Simulation summary

Zn2SeTe (R3m), neutral interstitial Se (Se_i), in-plane biaxial strain of +0.5%, (0001) orientation (pseudocubic {111}), 28-atom simulation cell, elemental phases as reference / PBEsol / defect formation energy: 1.50 eV
GaInSb2 (P3m1), neutral interstitial Ga (Ga_i), 36-atom supercell, referenced to the pure elements / PBEsol (remark: doubtful) / defect formation energy: 0.75 eV